Formula  Space group  Case  Functional  Remark  Result
Cd$_2$SSe  #12  -  GGA-PBEsol  doubtful: it relaxed to a cell whose proportions differ from the given one's by over 8%  cell volume per atom 21 Å³/atom
C$_{12}$H$_{10}$Cl$_2$HgN$_2$O$_4$  #2  under an applied pressure of 2 GPa  r2SCAN+D3(BJ)  -  calculated bandgap 2.2 eV
CoF$_6$Ga  #148  -0.75% [0001] uniaxial strain  GGA-PBEsol  -  total magnetic moment per atom 0.5 μB per atom
CdCo$_2$GaIr$_2$Ti$_2$  #115  -  GGA-PBEsol  without LO-TO splitting  ω$_{max}$(Γ) 299 cm⁻¹